Within r²SCAN, ordered Sn0.5Ge0.5Se (space group R-3m, rhombohedral) (+1.2% strain applied along the [11-20] axis) is found to have a cell volume per atom of 25 Å3/atom.